First-principles data

Formula	Symmetry	System	Method	Result
Ti₅MoIr₆	#6	(010) in-plane biaxial strain of +1.5%	PET-OMAD-S (machine-learned potential)	energy relative to the unstrained cell 6.746 meV/atom; mean in-plane stress, positive in tension 4.769 GPa
AgCuSn	I4/mmm	+2.4% uniaxial strain along [110], other dimensions held	PET-OMAD-S (machine-learned potential)	energy relative to the unstrained cell 3.371 meV/atom; uniaxial stress, positive in tension 2.387 GPa
Ca5Co3Ge4O16	P-1	-	r2SCAN	net magnetic moment 0.3 μB/atom
PtNi₃Ge₂Si₂	#38	-	r2SCAN+rVV10	density of states within about 0.2 eV of the Fermi level 0.274 states/eV per atom
ScGa2AlO6	R3	-	PBEsol	mean electron effective mass 0.36 m_e
Ir₂ZnB₂	#139	-	PBE	lowest optical phonon at the zone centre (negative if imaginary) 130.2 cm⁻¹
In₄P₃As	#8	(001) in-plane biaxial strain of +1.5%	r2SCAN	volume 27 Å³/atom
BaTiO₂S	#123	-	MACE-MPA-0+D3(BJ) (machine-learned potential)	elastic constant C44 54.10 GPa; Poisson's ratio (Hill average) 0.266; longitudinal speed of sound in a polycrystal 6.392 km/s; transverse speed of sound in a polycrystal 3.610 km/s; elastic Debye temperature 474.5 K